Simulation summary

Task: estimate the r²SCAN (on a learned potential's structures, which DFT didn't relax again where its forces were small, with any size correction from that potential's own relaxations) result for CaZn2N2 (P-3m1) (remark: here with no correction for the supercell's size).
Answer: migration barrier for interstitial Cu along the easiest path 0.521 eV

Q: What does r²SCAN (on a learned potential's structures, which DFT didn't relax again where its forces were small, with any size correction from that potential's own relaxations) give for 2H-BaNiO3 (P6_3/mmc, #194) (remark: here with no correction for the supercell's size)?
A: The migration barrier for interstitial Cu along the easiest path is 0.918 eV.

Q: What does r²SCAN (on a learned potential's structures, which DFT didn't relax again where its forces were small, with any size correction from that potential's own relaxations) give for GeO (P2_12_12_1, #19)?
A: The migration barrier for interstitial Cu along the easiest path is 0.547 eV.

Task: estimate the r²SCAN (on a learned potential's structures, which DFT didn't relax again where its forces were small, with any size correction from that potential's own relaxations) result for Ni2Te3O8 (C2/c).
Answer: migration barrier for interstitial Cu along the easiest path 0.979 eV

Q: What does r²SCAN (on a learned potential's structures, which DFT didn't relax again where its forces were small, with any size correction from that potential's own relaxations) give for Ga2Si2O7 (C2/c, #15) (ion: Cu, by: interstitial, directions: 1)?
A: The migration barrier for interstitial Cu along the easiest path is 0.202 eV.

Q: What does r²SCAN (on a learned potential's structures, which DFT didn't relax again where its forces were small, with any size correction from that potential's own relaxations) give for B1 CaO?
A: The migration barrier for interstitial Cu along the easiest path is 0.124 eV.

Task: estimate the r²SCAN (on a learned potential's structures, which DFT didn't relax again where its forces were small, with any size correction from that potential's own relaxations) result for double perovskite Ba2InTaO6.
Answer: migration barrier for interstitial Cu along the easiest path 0.949 eV

Q: What does r²SCAN (on a learned potential's structures, which DFT didn't relax again where its forces were small, with any size correction from that potential's own relaxations) give for Ca3In2O6 (Pmc2_1, #26)?
A: The migration barrier for interstitial Cu along the easiest path is 1.534 eV.

Q: What does r²SCAN (on a learned potential's structures, which DFT didn't relax again where its forces were small, with any size correction from that potential's own relaxations) give for Ce3GeO8 (I-42m, #121)?
A: The migration barrier for interstitial Cu along the easiest path is 0.721 eV.

Task: estimate the r²SCAN (on a learned potential's structures, which DFT didn't relax again where its forces were small, with any size correction from that potential's own relaxations) result for Ba2Y2O5 (C2/m, #12).
Answer: migration barrier for interstitial Cu along the easiest path 1.673 eV

Task: estimate the r²SCAN (on a learned potential's structures, which DFT didn't relax again where its forces were small, with any size correction from that potential's own relaxations) result for Ga3AlN4 (Pmn21) (ion: Cu, by: interstitial, directions: 1).
Answer: migration barrier for interstitial Cu along the easiest path 0.751 eV

Q: What does r²SCAN (on a learned potential's structures, which DFT didn't relax again where its forces were small, with any size correction from that potential's own relaxations) give for Y3BiO7 (Cmcm, #63)?
A: The migration barrier for interstitial Cu along the easiest path is 1.293 eV.

Task: estimate the r²SCAN (on a learned potential's structures, which DFT didn't relax again where its forces were small, with any size correction from that potential's own relaxations) result for Bi2GeO5 (Cmc2_1, #36).
Answer: migration barrier for interstitial Cu along the easiest path 0.27 eV

Q: What does r²SCAN (on a learned potential's structures, which DFT didn't relax again where its forces were small, with any size correction from that potential's own relaxations) give for Mg3TeO6 (R-3, #148)?
A: The migration barrier for interstitial Cu along the easiest path is 0.853 eV.

Task: estimate the r²SCAN (on a learned potential's structures, which DFT didn't relax again where its forces were small, with any size correction from that potential's own relaxations) result for CaMgSiO4 olivine.
Answer: migration barrier for interstitial Cu along the easiest path 0.677 eV

Q: What does r²SCAN (on a learned potential's structures, which DFT didn't relax again where its forces were small, with any size correction from that potential's own relaxations) give for Bi2Ge3O9 (P6_3/m, #176)?
A: The migration barrier for interstitial Cu along the easiest path is 0.293 eV.

Task: estimate the r²SCAN+U (on a learned potential's structures, which DFT didn't relax again where its forces were small, with any size correction from that potential's own relaxations) result for Co5Fe3(PO4)6 (P-1) (ion: Cu, by: interstitial, directions: 1) (remark: here with no correction for the supercell's size).
Answer: migration barrier for interstitial Cu along the easiest path 1.251 eV

Task: estimate the r²SCAN (on a learned potential's structures, which DFT didn't relax again where its forces were small, with any size correction from that potential's own relaxations) result for Bi2InO4F (C2/m).
Answer: migration barrier for interstitial Cu along the easiest path 0.586 eV

Task: estimate the r²SCAN (on a learned potential's structures, which DFT didn't relax again where its forces were small, with any size correction from that potential's own relaxations) result for thortveitite-type Sc2Ge2O7 (ion: Cu, by: interstitial, directions: 1) (remark: here with no correction for the supercell's size).
Answer: migration barrier for interstitial Cu along the easiest path 0.56 eV

Task: estimate the r²SCAN (on a learned potential's structures, which DFT didn't relax again where its forces were small, with any size correction from that potential's own relaxations) result for scheelite-type HfGeO4 (ion: Cu, by: interstitial, directions: 1) (remark: here with no correction for the supercell's size).
Answer: migration barrier for interstitial Cu along the easiest path 0.77 eV

Q: What does r²SCAN (on a learned potential's structures, which DFT didn't relax again where its forces were small, with any size correction from that potential's own relaxations) give for orthorhombic LaLuO3 (ion: Cu, by: interstitial, directions: 1)?
A: The migration barrier for interstitial Cu along the easiest path is 0.389 eV.

Task: estimate the r²SCAN (on a learned potential's structures, which DFT didn't relax again where its forces were small, with any size correction from that potential's own relaxations) result for Ba3TiO5 (I4/mcm, #140) (remark: here with no correction for the supercell's size).
Answer: migration barrier for interstitial Cu along the easiest path 0.513 eV

Q: What does r²SCAN (on a learned potential's structures, which DFT didn't relax again where its forces were small, with any size correction from that potential's own relaxations) give for two-layer pseudowollastonite (CaSiO3)?
A: The migration barrier for interstitial Cu along the easiest path is 0.73 eV.

Task: estimate the r²SCAN (on a learned potential's structures, which DFT didn't relax again where its forces were small, with any size correction from that potential's own relaxations) result for HfSiO4 (I4_1/amd, #141).
Answer: migration barrier for interstitial Cu along the easiest path 0.015 eV